First-principles data

- gaseous CoOBr, name: bromooxocobalt: PBE0-D3(BJ)//ωB97X-D3(BJ) (remark: not checked against measurements; the double hybrid and the other functionals disagree) vertical ionization energy 10.50 eV
- Si-O scission by F⁻ (aqueous, HSQ cluster model SiH2(OSiH3)-OSiH3), 1 M etchant, 3 more waters treated explicitly, associative channel: LC-ωPBE-D3(BJ)/SMD//B3LYP-D4 (remark: this method missed its lab check; no saddle was found, so a constrained structure stands in for it) Gibbs free energy of the first transition state (Si-F bond formation) relative to the separated reactants at 25 °C 119.3 kJ/mol, ΔG_TS2 relative to the free reactants (Si-O breaking, T = 25 °C) 75.4 kJ/mol